Simulation summary

| Formula | Case | Theory | Remark | +2/+1 CTL relative to the In0.5Ga0.5As VBM [eV] | +1/0 CTL relative to the In0.5Ga0.5As VBM [eV] |
|---|---|---|---|---|---|
| near-interface As_Ga in the Al2O3/As-terminated In0.5Ga0.5As(001) system | 2.3 Å into the In0.5Ga0.5As from interface 1, the upper As-terminated (001) face of In0.5Ga0.5As against Al2O3 | HISS | one site in one model; the same calculation in HSE06 missed its lab check | 0.15 | 0.43 |